With v2-sregTM, we obtain for Sc2CrMnCSi2 [Cm] (Cm order with 33% unlike pairs) a net magnetic moment of 0.15 μB/atom.
Calculations on CrNiAl$_2$ [P4/mmm] with PBEsol yield a net magnetic moment of 0.51 μB/atom.
Calculations on Na3NiO2 [P42/mnm] with r2SCAN yield a net magnetic moment of 0.17 μB/atom.
With TM, we obtain for CrP$_2$Se$_6$ [R3] a net magnetic moment of 0.22 μB/atom.
With WC, we obtain for MnRh$_3$Ga$_2$ [P$\bar{3}$m1] (spins parallel) a net magnetic moment of 0.72 μB/atom.
Calculations on SbNiF$_6$ [R$\bar{3}$] (at 3 GPa) with SCAN yield a net magnetic moment of 0.14 μB/atom.
Calculations on Mn$_8$N [Fm$\bar{3}$m] with vdW-DF-cx (remark: doubtful) yield a net magnetic moment of 0.02 μB/atom.
Calculations on Fe$_3$As [P6$_3$/mmc] with HSE06 yield a net magnetic moment of 2.22 μB/atom.
With N12, we obtain for Ni6CuGe [P-6m2] (+3% uniaxial strain along [1-100], other dimensions held) a net magnetic moment of 0.14 μB/atom.
With r2SCAN+rVV10, we obtain for Sr2NiO3I [P4/nmm] a net magnetic moment of 0.15 μB/atom.
With HSE03, we obtain for RuFeCoGa [F$\bar{4}$3m] a net magnetic moment of 1.19 μB/atom.
With PBEsol, we obtain for TaRhCoPt [Pmmm] (+0.5% uniaxial strain along [001]) a net magnetic moment of 0.17 μB/atom.
Calculations on HTT La$_2$NiO$_4$ with vdW-DF-cx (remark: not the ground state) yield a net magnetic moment of 0.12 μB/atom.
Calculations on UCo2Ge2 [I4/mmm] (+1.6% biaxial strain in the (001) plane) with PBEsol yield a net magnetic moment of 0.56 μB/atom.
With HSE06, we obtain for MnO [R3m] (remark: not the ground state) a net magnetic moment of 2.50 μB/atom.
Calculations on Li$_2$MnSnSe$_4$ [I$\bar{4}$] with r2SCAN yield a net magnetic moment of 0.00 μB/atom.
With mBEEF, we obtain for SrRuFeO6 [P-31c] (-4.5% biaxial strain in the (0001) plane) a net magnetic moment of 0.67 μB/atom.
Calculations on MnO2 [Pnnm] with r2SCAN yield a net magnetic moment of 0.00 μB/atom.
With PBEsol, we obtain for TiTaCo$_3$Ir [R3m] a net magnetic moment of 0.18 μB/atom.
Calculations on La$_4$Ga$_3$FeO$_{12}$ [P$\bar{1}$] with B1WC yield a net magnetic moment of 0.25 μB/atom.
With PBEsol, we obtain for Pr$_2$Fe$_2$O$_3$Se$_2$ [I4/mmm] (+1.5% biaxial strain in the (001) plane) a net magnetic moment of 1.23 μB/atom.
Calculations on a sheet of VOCl with HSE06 yield a net magnetic moment of 0.67 μB/atom.
Calculations on MnNiS2O8 [P-3m1] with r2SCAN yield a net magnetic moment of 0.58 μB/atom.
With PBEsol, we obtain for TaVPd$_4$Ni$_2$ [C222] a net magnetic moment of 0.06 μB/atom.